Within r2SCAN, H$_{i}$-Sr$_{Zr}$ in m-zirconium(IV) oxide (q = -1) (remark: such values missed their lab check) is found to have an initial-state O 1s binding-energy shift from the perfect crystal (one atom 1.0 Å from the defect's centre) of 0.70 eV, an initial-state O 1s binding-energy shift from the perfect crystal (one atom 2.1 Å from the defect's centre) of -0.79 eV, an initial-state O 1s binding-energy shift from the perfect crystal (one atom 2.4 Å from the defect's centre) of -0.60 eV, an initial-state O 1s binding-energy shift from the perfect crystal (one atom 2.5 Å from the defect's centre) of -0.45 eV, an initial-state O 1s binding-energy shift from the perfect crystal (one atom 2.8 Å from the defect's centre) of -0.13 eV and an initial-state O 1s binding-energy shift from the perfect crystal (one atom 3.1 Å from the defect's centre) of -0.04 eV.

Within r2SCAN, La$_{Hf}$-Al$_{Hf}$ in monoclinic hafnium(IV) oxide (q = -2) (remark: such values missed their lab check) is found to have an initial-state O 1s binding-energy shift from the perfect crystal (one atom 4.3 Å from the defect's centre) of -0.64 eV.